monoclinic Tl2BiSbS4 (C2/m) was studied in GGA-PBEsol, where its minimum distance from S to its nearest neighbors equals 2.760 Å and its distance from S to its farthest first-shell neighbor equals 3.126 Å.
monoclinic Ge2SSe (P2_1/m) was studied in rev-vdW-DF2, where its minimum distance from S to its nearest neighbors equals 2.452 Å and its distance from S to its farthest first-shell neighbor equals 2.491 Å.
monoclinic Nb3V3S8 (Pm) was studied in GGA-PBEsol, where its minimum distance from S to its nearest neighbors equals 2.344 Å and its distance from S to its farthest first-shell neighbor equals 2.608 Å.
Mo2SbS2 (P21/m) was studied in GGA-PBEsol, where its minimum distance from S to its nearest neighbors equals 2.343 Å and its distance from S to its farthest first-shell neighbor equals 2.549 Å.
Within GGA-PBE, monoclinic Zn2Hg2S2TeSe (Pm) is found to have a minimum distance from S to its nearest neighbors of 2.345 Å and a distance from S to its farthest first-shell neighbor of 2.618 Å.
orthorhombic Pb4SSeTe2 (Pmm2) (+1.6% (001) biaxial strain) was studied in GGA-PBE (remark: doubtful), where its minimum distance from S to its nearest neighbors equals 2.986 Å.
Within GGA-PBEsol, monoclinic LaCuS2 (P2_1/c) is found to have a minimum distance from S to its nearest neighbors of 2.298 Å and a distance from S to its farthest first-shell neighbor of 2.514 Å.
Within r2SCAN+D3(BJ), monoclinic W2Mo2SSe7 (Pm) is found to have a minimum distance from S to its nearest neighbors of 2.408 Å and a distance from S to its farthest first-shell neighbor of 2.416 Å.
Within PBE+D3(BJ), W3MoS4Se4 (Cm) is found to have a minimum distance from S to its nearest neighbors of 2.397 Å and a distance from S to its farthest first-shell neighbor of 2.407 Å.
Within r2SCAN+D3(BJ), HfSn3S8 (C2/m) is found to have a minimum distance from S to its nearest neighbors of 2.541 Å and a distance from S to its farthest first-shell neighbor of 2.588 Å.
Within GGA-PBEsol, monoclinic Cd3ZnS2Se2 (Pm) is found to have a minimum distance from S to its nearest neighbors of 2.337 Å and a distance from S to its farthest first-shell neighbor of 2.547 Å.
Cu2BiS3 (P21/c) was studied in GGA-PBEsol, where its minimum distance from S to its nearest neighbors equals 2.122 Å and its distance from S to its farthest first-shell neighbor equals 2.282 Å.
monoclinic WSSe (Cm) was studied in PBE+D3(BJ), where its minimum distance from S to its nearest neighbors equals 2.404 Å and its distance from S to its farthest first-shell neighbor equals 2.415 Å.
monoclinic Hf2SSe2Te (Cm) was studied in PBE+D3(BJ), where its minimum distance from S to its nearest neighbors equals 2.530 Å and its distance from S to its farthest first-shell neighbor equals 2.555 Å.
Within GGA-PBEsol, monoclinic TaVS5 (Pm) is found to have a minimum distance from S to its nearest neighbors of 2.201 Å and a distance from S to its farthest first-shell neighbor of 2.380 Å.
monoclinic LiFeS2O8 (C2/m) was studied in GGA-PBEsol, where its minimum distance from S to its nearest neighbors equals 1.446 Å and its distance from S to its farthest first-shell neighbor equals 1.507 Å.
Within GGA-PBE, SnGeSTe (Cm) is found to have a minimum distance from S to its nearest neighbors of 2.545 Å and a distance from S to its farthest first-shell neighbor of 2.754 Å.
W2SSe2Te (Cm) was studied in r2SCAN+D3(BJ), where its minimum distance from S to its nearest neighbors equals 2.409 Å and its distance from S to its farthest first-shell neighbor equals 2.422 Å.
monoclinic Sn2S3Te (C2) was studied in r2SCAN meta-GGA, where its minimum distance from S to its nearest neighbors equals 2.419 Å and its distance from S to its farthest first-shell neighbor equals 2.426 Å.
monoclinic Pt3S2Se4 (C2/m) was studied in PBE+D3(BJ), where its minimum distance from S to its nearest neighbors equals 2.411 Å and its distance from S to its farthest first-shell neighbor equals 2.411 Å.
monoclinic NbSnS4 (P2/m) was studied in PBE+D3(BJ), where its minimum distance from S to its nearest neighbors equals 2.466 Å and its distance from S to its farthest first-shell neighbor equals 2.631 Å.
Within PBE+D3(BJ), monoclinic ZrPtS4 (P2/m) is found to have a minimum distance from S to its nearest neighbors of 2.422 Å and a distance from S to its farthest first-shell neighbor of 2.555 Å.
Li3V3S5Se (Cm) was studied in GGA-PBEsol, where its minimum distance from S to its nearest neighbors equals 2.229 Å and its distance from S to its farthest first-shell neighbor equals 2.660 Å.
monoclinic Cs2FeGaS4 (C2) was studied in DFT-LDA, where its minimum distance from S to its nearest neighbors equals 2.231 Å and its distance from S to its farthest first-shell neighbor equals 2.267 Å.
Within GGA-PBEsol, monoclinic Na3BS3 (sodium orthothioborate) (C2/c) is found to have a minimum distance from S to its nearest neighbors of 1.832 Å and a distance from S to its farthest first-shell neighbor of 1.854 Å.
Within rVV10, Pd2TeSeS2 (P21) is found to have a minimum distance from S to its nearest neighbors of 2.314 Å and a distance from S to its farthest first-shell neighbor of 2.465 Å.
monoclinic TiSnS4 (Cm) was studied in r2SCAN+D3(BJ), where its minimum distance from S to its nearest neighbors equals 2.428 Å and its distance from S to its farthest first-shell neighbor equals 2.610 Å.
Within rev-vdW-DF2, Pt2SSeTe2 (Pm) is found to have a minimum distance from S to its nearest neighbors of 2.488 Å and a distance from S to its farthest first-shell neighbor of 2.512 Å.
monoclinic RbAu3S2 (C2/m) was studied in r2SCAN meta-GGA, where its minimum distance from S to its nearest neighbors equals 2.303 Å and its distance from S to its farthest first-shell neighbor equals 2.338 Å.
Within rev-vdW-DF2, NiPS3 (C2/m) is found to have a minimum distance from S to its nearest neighbors of 2.050 Å and a distance from S to its farthest first-shell neighbor of 2.054 Å.
monoclinic Hf2ZrTiS8 (P2/m) was studied in PBE+D3(BJ), where its minimum distance from S to its nearest neighbors equals 2.445 Å and its distance from S to its farthest first-shell neighbor equals 2.545 Å.
CdAlS2Cl (P2/m) was studied in r2SCAN meta-GGA, where its minimum distance from S to its nearest neighbors equals 2.308 Å and its distance from S to its farthest first-shell neighbor equals 2.525 Å.